| crystal | case | method | remark | result |
|---|---|---|---|---|
| amorphous Al₂O₃ surface with an OH density of 7.2 nm⁻² | reaction O-H* + MoCp2H2 → O-MoH2(C5H5)* + CpH (MoCp2H2 = bis(cyclopentadienyl)dihydridomolybdenum) at a full inhibitor layer of (dimethylamino)trimethylsilane (bound by SiMe3(NMe2) + H* → SiC3H9* + C2H7N; 2.7 per nm²), at a gas pressure of 10 Pa, in a 1.11 nm² simulation cell | transition-state theory on ωB97M-V//r2SCAN+rVV10 | not checked against measurements; from a constrained structure, not a true saddle; one patch of a glass that a learned potential made; the final products' energy is unknown; the slab has a lower form; with estimated vibrations | lg(r_net / s⁻¹) per site, competing pathways excluded, T = 150 °C -47.9; lg(r_net / s⁻¹) per site, competing pathways excluded, T = 250 °C -38.9; lg(r_net / s⁻¹) per site, competing pathways excluded, T = 350 °C -32.8 |
| clean TiN(100) | reaction Ru(EtCp)(dmpd) → Ru(dmpd)* + EtCp* (Ru(EtCp)(dmpd) = (2,4-dimethylpentadienyl)(ethylcyclopentadienyl)ruthenium) at a full inhibitor layer of aniline (bound by aniline → C6H6N* + ½ H2; 4.5 per nm²), at a gas pressure of 10 Pa, in a 1.78 nm² simulation cell | transition-state theory on optB88-vdW//r2SCAN+rVV10 | not checked against measurements; a structure isn't fully relaxed; a surface atom is drawn up, over an unknown barrier; from a constrained structure, not a true saddle; its electronic state is in doubt; the final products' energy is unknown; with estimated vibrations | lg(r_net / s⁻¹) per site, competing pathways excluded, T = 150 °C -59.3; lg(r_net / s⁻¹) per site, competing pathways excluded, T = 250 °C -48.2; lg(r_net / s⁻¹) per site, competing pathways excluded, T = 350 °C -40.6 |
| a-Si₃N₄ with 4.3 NH₂/nm² and 4.3 NH/nm² | reaction N-H* + HfCl4 → N-HfCl3* + HCl at a full inhibitor layer of CF3COOH (bound by CF3COOH + NH2* → C2O2F3* + NH3; 3.4 per nm²), less one molecule per cell,, at a gas pressure of 10 Pa, in a 1.16 nm² simulation cell | transition-state theory on optB88-vdW//r2SCAN+rVV10 | not checked against measurements; its edge-sharing tetrahedra may be unusually reactive; one patch of a glass that a learned potential made; the slab has a lower form; with estimated vibrations | lg(r_net / s⁻¹) per site, competing pathways excluded, T = 150 °C 1.0; lg(r_net / s⁻¹) per site, competing pathways excluded, T = 250 °C 0.6; lg(r_net / s⁻¹) per site, competing pathways excluded, T = 350 °C 0.3 |
| pristine Cu(111) | reaction Ru(dmbd)(CO)3 → Ru(dmbd)(CO)2* + CO* (Ru(dmbd)(CO)3 = tricarbonyl(2,3-dimethylbutadiene)ruthenium) at a full inhibitor layer of pyridine (bound by pyridine → C5H4N* + ½ H2; 4.7 per nm²), less one molecule per cell,, at a gas pressure of 10 Pa, in a 1.48 nm² simulation cell | transition-state theory on optB88-vdW//r2SCAN+rVV10 | not checked against measurements; an unconfirmed saddle; the product can fall back, so it assumes a further step that takes 1 s; with estimated vibrations | lg(r_net / s⁻¹) per site, competing pathways excluded, T = 150 °C -16.4; lg(r_net / s⁻¹) per site, competing pathways excluded, T = 250 °C -14.5; lg(r_net / s⁻¹) per site, competing pathways excluded, T = 350 °C -14.7 |
| SiOCH-like methylated a-SiO₂ (2.8 Si-CH₃/nm², 1.4 OH/nm²) after WF₆ has reacted with surface O-H to give surface O-WF₅ and release HF | reaction WF5* + H2 → WHF4* + HF, at a gas pressure of 10 Pa, in a 1.45 nm² simulation cell | transition-state theory on optB88-vdW//r2SCAN+rVV10 | not checked against measurements; one patch of a glass that a learned potential made; the slab may have a lower form | lg(r_net / s⁻¹) per site, competing pathways excluded, T = 150 °C -19.3; lg(r_net / s⁻¹) per site, competing pathways excluded, T = 250 °C -15.2; lg(r_net / s⁻¹) per site, competing pathways excluded, T = 350 °C -12.4; lg(r_net / s⁻¹) per site, competing pathways excluded, T = 450 °C -10.4 |
| Cu₂O(100) with 5.6 bridging OH per 100 Å² (model for the native oxide on copper) | reaction O-[C4H12NSi]* + Hf(NMe2)4 → O-Hf(NMe2)3* + [C4H12NSi]NMe2 (Hf(NMe2)4 = tetrakis(dimethylamido)hafnium) at a full inhibitor layer of bis(dimethylamino)dimethylsilane (bound by SiMe2(NMe2)2 + H* → SiC4H12N* + C2H7N; 1.4 per nm²), less one molecule per cell,, at a gas pressure of 10 Pa, in a 1.43 nm² simulation cell | transition-state theory on optB88-vdW//r2SCAN+rVV10 | not checked against measurements; with estimated vibrations | lg(r_net / s⁻¹) per site, competing pathways excluded, T = 150 °C -10.7; lg(r_net / s⁻¹) per site, competing pathways excluded, T = 250 °C -9.6; lg(r_net / s⁻¹) per site, competing pathways excluded, T = 350 °C -8.9 |
| pristine Ru(0001) | reaction Ru(EtCp)2 → C14H17Ru* + H* (by C-H scission; Ru(EtCp)2 = bis(ethylcyclopentadienyl)ruthenium) at a full inhibitor layer of methoxytrimethylsilane (bound by SiMe3(OMe) → SiC4H11O* + ½ H2; 2.5 per nm²), at a gas pressure of 10 Pa, in a 1.57 nm² simulation cell | transition-state theory on rev-vdW-DF2//r2SCAN+rVV10 | not checked against measurements; an unconfirmed saddle; assumes that the H is carried off; with estimated vibrations | lg(r_net / s⁻¹) per site, competing pathways excluded, T = 150 °C -8.7; lg(r_net / s⁻¹) per site, competing pathways excluded, T = 250 °C -7.3; lg(r_net / s⁻¹) per site, competing pathways excluded, T = 350 °C -6.4 |
| pristine Mo(110) | reaction SiH3(NiPr2) → SiH3* + NiPr2* (SiH3(NiPr2) = (diisopropylamino)silane) at a full inhibitor layer of butanethiol (bound by BuSH → C4H9S* + ½ H2; 5.9 per nm²), at a gas pressure of 10 Pa, in a 1.54 nm² simulation cell | transition-state theory on rev-vdW-DF2//r2SCAN+rVV10 | not checked against measurements; a structure isn't fully relaxed; from a constrained structure, not a true saddle; the final products' energy is unknown; the inhibitors move aside, over an unknown barrier; with estimated vibrations | lg(r_net / s⁻¹) per site, competing pathways excluded, T = 150 °C -70.7; lg(r_net / s⁻¹) per site, competing pathways excluded, T = 250 °C -57.6; lg(r_net / s⁻¹) per site, competing pathways excluded, T = 350 °C -48.5 |